First-principles data

RPBE//r²SCAN+rVV10 predicts that the etch step (*O)Si(CH3)3 + FNO(g) → (*O)SiF(CH3)2 + CH3(NO)(g) (FNO replacing CH3) on silylated alpha-cristobalite SiO$_{2}$ (101) surface, 2.4 O-SiMe3 and 2.4 OH per square nanometer (1.63 nm² surface cell) (remark: r2SCAN+rVV10 missed its lab check on barriers; a lower path may exist) has an E(TS) − E(adsorbed state) of 1.80 eV, a TS energy relative to separated reactants of 1.84 eV and an overall energy barrier, desorption included (largest energy rise from any state to any later state) of 1.84 eV.